First-principles data

Crystal	Space group	System	Method	Remark	E_form [eV]
cubic Ag7Sn	Fm-3m, cubic	neutral Ag self-interstitial, Sn-rich limit, 32-atom supercell	LDA	doubtful: it includes the strain energy of another functional's geometry	2.21